Computed values

La$_4$GaSe$_3$ (Pm-3m)
functional: r2SCAN+rVV10
shear modulus: 39.3 GPa
Young's modulus: 99.1 GPa
Poisson ratio: 0.26
density: 6.23 g/cm³
hydrostatic bulk modulus: 68.6 GPa
universal anisotropy index: 1.6

Ba$_2$Ag$_4$SbAs$_3$ (P-4m2)
functional: DFT (r2SCAN)
shear modulus: 22.3 GPa
Young's modulus: 59.8 GPa
Poisson ratio: 0.34
density: 7.18 g/cm³
hydrostatic bulk modulus: 62.5 GPa
universal anisotropy index: 0.11

Y$_3$Mg$_8$ (R-3m)
functional: DFT (r2SCAN)
shear modulus: 27.8 GPa
Young's modulus: 68.4 GPa
Poisson ratio: 0.23
density: 2.79 g/cm³
hydrostatic bulk modulus: 42.1 GPa
universal anisotropy index: 1.3

HoPtSn (P-62m)
functional: DFT (r2SCAN)
shear modulus: 60.8 GPa
Young's modulus: 157 GPa
Poisson ratio: 0.29
density: 12.4 g/cm³
hydrostatic bulk modulus: 123 GPa
universal anisotropy index: 0.16